{"formula": "monoclinic Zr2Hf4CN5 (0 1 0)", "sg": "C2/m, no. 12", "case": "thickness t = 4.8 Å", "xc": "LDA+SOC", "density of states within about 0.2 eV of the Fermi energy [states/eV per atom]": 0.546}
{"formula": "Heusler InCu2Sm", "xc": "BEEF-vdW", "remark": "not the ground state", "density of states within about 0.2 eV of the Fermi energy [states/eV per atom]": 2.314, "⟨v_F⟩ [10⁵ m/s]": 1.334, "DOS spin polarization near E_F [%]": 68.04}